crystal & space group & theory & result \\
\hline
V$_6$O$_{11}$F & Pm & r2SCAN+U & minimum vanadium–oxygen bond distance d$_{min}$ 1.75 Å; minimum vanadium–fluorine bond distance d$_{min}$ 2.02 Å \\
ruthenium monoboride (RuB) & I4$_1$md & r2SCAN & minimum ruthenium–boron bond distance d$_{min}$ 2.17 Å \\
Mg$_6$Cu$_2$Zn & Immm & r2SCAN & closest Cu–Cu contact distance 2.39 Å; minimum magnesium–copper bond distance d$_{min}$ 2.60 Å; minimum copper–zinc bond distance d$_{min}$ 2.69 Å; minimum magnesium–zinc bond distance d$_{min}$ 2.85 Å \\
BiCr4Se8 & R-3m & r2SCAN & minimum chromium–selenium bond distance d$_{min}$ 2.53 Å; minimum bismuth–selenium bond distance d$_{min}$ 2.89 Å \\
Y$_3$Ni & Pnma & r2SCAN & minimum yttrium–nickel bond distance d$_{min}$ 2.70 Å \\
BaLaMgSbO$_6$ & F-43m & r2SCAN & minimum antimony–oxygen bond distance d$_{min}$ 1.97 Å; minimum magnesium–oxygen bond distance d$_{min}$ 2.05 Å; minimum barium–oxygen bond distance d$_{min}$ 2.84 Å; minimum lanthanum–oxygen bond distance d$_{min}$ 2.84 Å \\
Rb$_2$AgSbS$_4$ & P2$_1$/c & r2SCAN+rVV10 & minimum antimony–sulfur bond distance d$_{min}$ 2.34 Å; minimum silver–sulfur bond distance d$_{min}$ 2.51 Å; minimum rubidium–sulfur bond distance d$_{min}$ 3.28 Å \\
CaMgAg$_2$Ga$_2$ & P-3m1 & r2SCAN & minimum silver–gallium bond distance d$_{min}$ 2.59 Å; minimum magnesium–silver bond distance d$_{min}$ 2.91 Å; minimum calcium–gallium bond distance d$_{min}$ 3.25 Å \\
Sc4PdIn3 & P4/mmm & r2SCAN & minimum scandium–palladium bond distance d$_{min}$ 2.83 Å; minimum scandium–indium bond distance d$_{min}$ 3.13 Å \\
ordered LaTe$_{0.2}$S$_{0.8}$ & Immm & r2SCAN+rVV10 & minimum lanthanum–sulfur bond distance d$_{min}$ 2.89 Å; minimum lanthanum–tellurium bond distance d$_{min}$ 3.01 Å \\
GaBF$_4$ & I-42m & r2SCAN & minimum boron–fluorine bond distance d$_{min}$ 1.40 Å; minimum gallium–fluorine bond distance d$_{min}$ 2.68 Å \\
YSc$_2$S$_4$ & Cmcm & r2SCAN & minimum scandium–sulfur bond distance d$_{min}$ 2.55 Å; minimum yttrium–sulfur bond distance d$_{min}$ 2.73 Å \\
Ga$_8$Al & P-1 & r2SCAN & closest Ga–Ga contact distance 2.69 Å; minimum gallium–aluminum bond distance d$_{min}$ 2.72 Å \\
CuMn$_2$Fe$_3$(PO$_4$)$_6$ & P1 & r2SCAN+U & minimum phosphorus–oxygen bond distance d$_{min}$ 1.50 Å; minimum copper–oxygen bond distance d$_{min}$ 1.89 Å; minimum iron–oxygen bond distance d$_{min}$ 1.89 Å; minimum manganese–oxygen bond distance d$_{min}$ 1.96 Å \\
dioxygen monofluoride (O$_2$F) & Cm & r2SCAN+rVV10 & closest O–O contact distance 1.17 Å; minimum oxygen–fluorine bond distance d$_{min}$ 1.73 Å \\
TiNi9Ga2 & P4/mmm & r2SCAN & minimum nickel–gallium bond distance d$_{min}$ 2.49 Å; closest Ni–Ni contact distance 2.49 Å; minimum titanium–nickel bond distance d$_{min}$ 2.52 Å \\
Tl$_4$CaBr$_6$ & R-3c & r2SCAN+rVV10 & minimum calcium–bromine bond distance d$_{min}$ 2.87 Å; minimum thallium–bromine bond distance d$_{min}$ 3.28 Å \\
Ca$_6$Pd$_3$Cu & P2$_1$/m & r2SCAN & minimum palladium–copper bond distance d$_{min}$ 2.60 Å; closest Pd–Pd contact distance 2.82 Å; minimum calcium–palladium bond distance d$_{min}$ 2.85 Å \\
RbMnPS$_4$ & I4/mcm & r2SCAN+rVV10 & minimum phosphorus–sulfur bond distance d$_{min}$ 2.06 Å; minimum manganese–sulfur bond distance d$_{min}$ 2.45 Å; minimum rubidium–sulfur bond distance d$_{min}$ 3.43 Å \\
Tl$_2$GaF$_8$ & C2/m & r2SCAN & minimum gallium–fluorine bond distance d$_{min}$ 1.84 Å; minimum thallium–fluorine bond distance d$_{min}$ 2.23 Å \\
nickel metavanadate (NiV$_2$O$_6$) & P4$_2$/mnm & r2SCAN+U & minimum vanadium–oxygen bond distance d$_{min}$ 1.82 Å; minimum nickel–oxygen bond distance d$_{min}$ 2.02 Å \\
BaCuFeCmO$_5$ & P4mm & r2SCAN+U & minimum iron–oxygen bond distance d$_{min}$ 1.84 Å; minimum copper–oxygen bond distance d$_{min}$ 1.97 Å; d$_{NN}$(Cm–O) 2.45 Å; minimum barium–oxygen bond distance d$_{min}$ 2.78 Å \\
Y3PdPt2In3 & P-62m & r2SCAN & minimum palladium–indium bond distance d$_{min}$ 2.75 Å; minimum platinum–indium bond distance d$_{min}$ 2.89 Å; minimum yttrium–platinum bond distance d$_{min}$ 3.00 Å \\
MnTi$_4$Se$_8$ & F-43m & r2SCAN & minimum manganese–selenium bond distance d$_{min}$ 2.47 Å; minimum titanium–selenium bond distance d$_{min}$ 2.53 Å \\